DFT results

At the HSE level, the Nb_{Si} defect in zincblende Ge₀.₅Si₀.₅ in No. 216 (modeled as ordered, net defect charge -1 e, N↑ − N↓ = 2) (remark: from a small supercell, whose images affect the defect strongly) shows a distance from Nb to Ge (the 4 nearest Ge) of 2.52 Å and a stretching force constant between Nb and Ge (the 4 nearest Ge) of 9.7 eV/Å².